Computed values

KNaNb₂O₆ (potassium sodium niobate) (space group #6) / r2SCAN meta-GGA / magnetic moment: 0.00 Bohr magnetons per atom
CdP2 (space group I4122) / r²SCAN+rVV10 / magnetic moment: 0.00 Bohr magnetons per atom
alpha-potassium nitrate / r2SCAN meta-GGA / magnetic moment: 0.00 Bohr magnetons per atom
elpasolite Cs₂NaScF₆ (space group #225) / r2SCAN meta-GGA / magnetic moment: 0.00 Bohr magnetons per atom
Ni₄SiB (space group #62) / r2SCAN meta-GGA / magnetic moment: 0.00 Bohr magnetons per atom
In₂(CN₂)₃ (space group #167) / r²SCAN+rVV10 / magnetic moment: 0.00 Bohr magnetons per atom
MgW₃N₄ (space group #221) / r2SCAN meta-GGA / magnetic moment: 0.00 Bohr magnetons per atom
LiZn₂F₅ (space group #15) / r2SCAN meta-GGA / magnetic moment: 0.00 Bohr magnetons per atom
Pb (lead) (space group #225) / r2SCAN meta-GGA / magnetic moment: 0.00 Bohr magnetons per atom
BaGa2B2O7 (space group Cmcm) / r2SCAN meta-GGA / magnetic moment: 0.00 Bohr magnetons per atom
BaCa2Y6O12 (space group P-6) / PBE0 / magnetic moment: 0.00 Bohr magnetons per atom
Ti₄SiN₂ (space group #63) / r2SCAN meta-GGA / magnetic moment: 0.00 Bohr magnetons per atom
InSbO₄ (indium antimonate) (space group #14) / r2SCAN meta-GGA / magnetic moment: 0.00 Bohr magnetons per atom
TiWCu (space group #129) / DFT-LDA / magnetic moment: 0.00 Bohr magnetons per atom
Ga₃O₃(AsO₄) (space group #160) / r2SCAN meta-GGA / magnetic moment: 0.00 Bohr magnetons per atom
SrIr₂Si₂ (space group #139) / r2SCAN meta-GGA / magnetic moment: 0.00 Bohr magnetons per atom
SrCuZnF₇ (space group #14) / r²SCAN+U / magnetic moment: 0.00 Bohr magnetons per atom
Li₂HfWO₆ (space group #146) / DFT (PBEsol) / magnetic moment: 0.00 Bohr magnetons per atom
HfGe₂ (hafnium digermanide) (space group #63) / r²SCAN+rVV10 / magnetic moment: 0.00 Bohr magnetons per atom
Hf₄NiIr (space group #97) / r2SCAN meta-GGA / magnetic moment: 0.07 Bohr magnetons per atom
MgV₈O₂₀ (space group #2) / r²SCAN+rVV10 / magnetic moment: 0.00 Bohr magnetons per atom
Li₃Cd₂In₃ (space group #71) / r²SCAN+rVV10 / magnetic moment: 0.00 Bohr magnetons per atom
CaGeO₃ (calcium metagermanate) (space group #2) / r2SCAN meta-GGA / magnetic moment: 0.00 Bohr magnetons per atom
Cd2ZnTe2Se (space group Cmc21) / r²SCAN+rVV10 / magnetic moment: 0.00 Bohr magnetons per atom
B2 TaW / r2SCAN meta-GGA / magnetic moment: 0.00 Bohr magnetons per atom
NbW₂Mo₈ (space group #12) / r2SCAN meta-GGA / magnetic moment: 0.00 Bohr magnetons per atom
WCo₇ (space group #187) / r2SCAN meta-GGA / magnetic moment: 1.10 Bohr magnetons per atom
Li₃PdH₂ (space group #164) / r2SCAN meta-GGA / magnetic moment: 0.00 Bohr magnetons per atom
monoclinic lanthanum oxyorthosilicate / r²SCAN0 / magnetic moment: 0.00 Bohr magnetons per atom
FeAlTiO₅ (space group #36) / r²SCAN+U / magnetic moment: 0.00 Bohr magnetons per atom
La₂SiN₃ (space group #64) / r2SCAN meta-GGA / magnetic moment: 0.00 Bohr magnetons per atom
LiGeI₃ (space group #36) / HSE06+D3 / magnetic moment: 0.00 Bohr magnetons per atom